formula & symmetry & case & theory & mean distance to the nearest neighbour [Å] & distance between the film's outermost nuclei [Å] & shortest distance between two atoms [Å] \\
\hline
chalcopyrite MgSiAs2 & I-42d & (110) surface, 6.3 Å film & PBEsol & 2.388 & 4.992 & 2.242 \\
ordered ZnS0.5Se0.5 & Cm & (010) slab, thickness t = 3.9 Å & PBEsol & 2.274 & 2.662 & 2.238 \\
scheelite-type PbMoO4 & - & (001) slab, thickness t = 9.2 Å & PBE & 1.917 & 7.944 & 1.751 \\